DFT results

Calculations on Pd3Mo (R-3m, rhombohedral) with r2SCAN+rVV10+SOC yield a density of states within about 0.2 eV of the Fermi level of 0.985 states/eV per atom and a mean Fermi velocity of 4.025 10⁵ m/s.